When DyPt2AlSi [P4/nmm, no. 129] is calculated with GGA-PBE, the crystal density is 11.25 g/cm3, the decomposition energy (negative if stable) is 5 meV atom⁻¹ and the electronic DOS g(E_F) is 0.57 per eV per atom.

We ran r2SCAN meta-GGA on TlNiO3 [Pnma] and found that its magnetic moment is 0.20 μB per atom.

We ran HSE06 hybrid DFT on Ca2Os2O7 [Fd-3m, no. 227] and found that its magnetic moment is 0.00 μB per atom.

When Na2CuSb [F-43m, no. 216] is calculated with HSE06 hybrid DFT, the theoretical band gap E_g is 0.58 eV.

We ran r2SCAN+D4 on H2IBrO2 [P-1] and found that its decomposition energy (negative if stable) is 300 meV atom⁻¹.

We ran r2SCAN meta-GGA on RbRuF6 [R-3m] and found that its maximum magnetic moment on an individual atom is 1.62 μ_B, its net magnetization is 0.00 T and its energy of the lowest non-ferromagnetic order relative to the ferromagnetic state is -2 meV per magnetic atom.

We ran r2SCAN meta-GGA on MgBe2S4 [P2_1/c, no. 14] and found that its crystal density is 2.37 g/cm3, its decomposition energy (negative if stable) is 68 meV atom⁻¹ and its E_coh is 4.13 eV atom⁻¹.

We ran r2SCAN+rVV10 on TlAgHgTeSe [Cmc2_1, no. 36] and found that its magnetic moment is 0.00 μB per atom.

When NaCoRuCl6 [P312, no. 149] is calculated with r2SCAN+U+rVV10, the average volume per atom is 22.0 Å3/atom.

We ran r2SCAN+U on La2ThI2Br5 [I4/mmm, no. 139] and found that its rigidity modulus is 18.7 GPa and its E is 48.8 GPa.

When RbGaF4 [P4/mbm] is calculated with HSEsol, the theoretical band gap E_g is 8.01 eV.

We ran r2SCAN meta-GGA on Sr2TiReO6 [I4/m] and found that its crystal density is 6.87 g/cm3 and its E_coh is 6.18 eV atom⁻¹.

When BaCrCl4 [I4/mcm, no. 140] is calculated with r2SCAN+U, the maximum magnetic moment on an individual atom is 3.44 μ_B, the net magnetization is 0.00 T and the energy of the lowest non-ferromagnetic order relative to the ferromagnetic state is -5 meV per magnetic atom.

We ran GW (G₀W₀@r2SCAN) on triclinic RuP4 (start: r²SCAN) and found that its theoretical band gap E_g is 1.62 eV. Measurements on it find a band gap of 0.64 eV (h, triclinic, powder, 400 to 550 K, thermal gap, twice the resistivity activation energy, resistivity vs temperature).

When ferberite (FeWO4) is calculated with r2SCAN+U, the crystal density is 7.45 g/cm3. Experimentally, FeWO4 (P2/c) has a density of 7.549 g/cm³ (ferberite, X-ray).

We ran GGA-PBE on RhTeBr [P3m1] and found that its magnetic moment is 0.00 μB per atom.

When K3P7S19 [P1] is calculated with r2SCAN+rVV10, the theoretical band gap E_g is 2.01 eV.

When Ra3Ba5Pb4 [Pm, no. 6] is calculated with HSE06 hybrid DFT, the theoretical direct gap E_g^dir is 0.24 eV.

When Li3Cu3V2O8 [Pm, no. 6] is calculated with DD-r2SCANH with spin-orbit coupling, the DD-r2SCANH minimum direct gap minus fundamental gap is 0.06 eV.

We ran r2SCAN+rVV10 on CaMnI4 [C2/m] and found that its maximum magnetic moment on an individual atom is 4.58 μ_B, its net magnetization is 0.00 T and its energy of the lowest non-ferromagnetic order relative to the ferromagnetic state is -2 meV per magnetic atom.

When La2FeRhO6 [R-3, no. 148] is calculated with r2SCAN+U, the average volume per atom is 12.3 Å3/atom.

When rock-salt CuBr is calculated with rev-vdW-DF2, the crystal density is 6.19 g/cm3 and the decomposition energy (negative if stable) is 174 meV atom⁻¹. As measured, CuBr (γ, F-43m) has a density of 5.137 g/cm³ (289 K, pycnometry).

We ran r2SCAN meta-GGA on Sc4Co7Ge6 [Im-3m, no. 229] and found that its maximum magnetic moment on an individual atom is 0.88 μ_B, its net magnetization is 0.00 T and its abs(P(E_F)) is 0.0 %.

We ran GGA-PBE on CsFeCrO4 [P31c, no. 159] and found that its maximum magnetic moment on an individual atom is 3.17 μ_B, its net magnetization is 0.27 T, its abs(P(E_F)) is 100 % and its energy of the lowest non-ferromagnetic order relative to the ferromagnetic state is 48 meV per magnetic atom.